Compound	Symmetry	Method	Logarithmic volume derivative of the magnetic moment	Modulus of hydrostatic compression [GPa]
tetragonal V6MoMn	#123	r2SCAN meta-GGA	7.72	148
cubic ZrCo4Rh	#216	r2SCAN meta-GGA	0.62	203